First-principles data

| crystal | space group | theory | calculated electronic band gap [eV] |
|---|---|---|---|
| Zr₂ON₂ | #1 | HSE06 | 2.76 |
| Cs₂ZnPdCl₆ | #139 | HSE06 | 2.42 |
| Y2BiNpO8 | Cmmm | HSE06 | 1.24 |
| CoPuO₄(OH)₂ | #2 | HSE06 | 2.65 |